DFT results

Calculations on ScNiC2 in P4/nmm with GGA-PBEsol yield a bulk modulus of 201 GPa.
Calculations on tetragonal CaSc2CSn in P4/mmm with vdW-DF yield a density of states within about 0.2 eV of the Fermi level of 0.136 states/eV per atom.
With vdW-DF2, we obtain for La2NiCd4Ge2 in I4/mmm a calculated band gap of 0.00 eV.
With optPBE-vdW, we obtain for delafossite AgInO2 in R-3m an elastic constant C33 of 278.4 GPa, an elastic constant C44 of 10.35 GPa and a Poisson's ratio (Hill average) of 0.375.